First-principles data

| compound | system | functional | remark | reaction energy ΔE for taking up the ligand [eV] |
|---|---|---|---|---|
| F-covered amorphous HfO2 (6.7 F atoms/nm²) | reaction HfH* + F* + SiH4(g) → HfH2* + SiH3F(g) at a top Hf atom (originally bonded to 5 F and 1 O), surface area of 1.19 nm² per cell | rev-vdW-DF2//r²SCAN+rVV10 | not checked against measurements; one patch of a glass that a learned potential made; the surface is metastable, as it has a lower form | 0.87 |
| HfO2(-111) (monoclinic, fluorinated surface, 18.3 F/nm²) | reaction Hf(acac)* + F* + Hacac(g) → Hf(acac)2* + HF(g) at a top Hf atom (originally bonded to already come out onto the surface, 6.3 Å from its site, and has 6 F), reconstructed surface, 1.31 nm² cell | rev-vdW-DF2//r²SCAN+rVV10 | not checked against measurements; the surface has many rebuilt forms, and lower ones may exist; the surface is metastable, as it has a lower form | -0.59 |
| 5-fold site on the ScF3(100) surface | reaction ScCl* + F* + SiCl4(g) → ScCl2* + SiFCl3(g) at a top Sc atom (originally bonded to 5 F), surface area of 1.62 nm² per cell | ωB97M-V//r²SCAN+rVV10 | not checked against measurements; a state may be metastable | -0.23 |
| NiCl2(10-14) | reaction Ni(NH3)* + NH3(g) → Ni(NH3)2* at a top Ni atom (originally bonded to 5 Cl), 1.44 nm² cell | RPBE//r²SCAN+rVV10 | not checked against measurements | -0.21 |
| β-ZrF4(100) | reaction Zr* + F* + Hhfac(g) → Zr(hfac)* + HF(g) at a top Zr atom (originally bonded to 6 F), 1.54 nm² cell | HSE06-D3(BJ)//r²SCAN+rVV10 | not checked against measurements | -0.58 |
| HfF4 (100) | reaction Hf* + F* + Hhfac(g) → Hf(hfac)* + HF(g) at a top Hf atom (originally bonded to 6 F), surface area of 1.52 nm² per cell | r²SCAN+rVV10 | not checked against measurements | -0.82 |
| F-covered amorphous Al2O3 (7.2 F atoms/nm²) | reaction Al* + CO(g) → Al(CO)* at a top Al atom (originally bonded to 2 O and 2 F), surface area of 1.11 nm² per cell | RPBE//r²SCAN+rVV10 | not checked against measurements; a state may be metastable; one patch of a glass that a learned potential made; the surface is metastable, as it has a lower form | 0.40 |
| fluorinated wurtzite ZnO(10-10), with 11.9 F per nm² | reaction Zn* + F* + Hacac(g) → Zn(acac)* + HF(g) at a top Zn atom (originally bonded to 4 F and 1 O), 1.34 nm² cell | r²SCAN+rVV10 | not checked against measurements; the surface is metastable, as it has a lower form | -0.81 |